Computed values

The ligand transfer Cl* + CF3COOH → CF3COO* + HCl, which hands CF3COO to a top Hf atom (originally bonded to 4 O and 3 Cl) on chlorinated m-HfO2(-111) with 9.2 Cl/nm² (1.31 nm² supercell) was studied in RPBE//r²SCAN+rVV10 (remark: not checked against measurements; a far lower form of the product probably exists; includes the strain of a crowded layer; the product has a lower form), where its reaction energy at infinite separation of both reactants and products equals 0.78 eV and its ΔE_des of the gaseous product equals -0.02 eV.